Calculated properties

Calculations on W4Hf9Se (P63/mmc) with r2SCAN yield a ΔHf of -0.27 eV per atom.

With r2SCAN, we obtain for RbBa2Sr2Ca2H5S4 (I4/mmm) a ΔHf of -1.44 eV per atom.